{"compound": "Ta(NH3)F3 adsorbed on N-terminated ε-TaN(10-11)", "method": "rev-vdW-DF2", "shortest bond from adsorbate Ta to surface N [Å]": 2.00, "shortest bond from adsorbate Ta to surface Ta [Å]": 2.87, "shortest bond from adsorbate F to surface Ta [Å]": 2.08, "longest Ta-F bond length within the adsorbate [Å]": 2.13, "Ta-N bond length within the adsorbate [Å]": 2.31, "longest N-H bond length within the adsorbate [Å]": 1.03}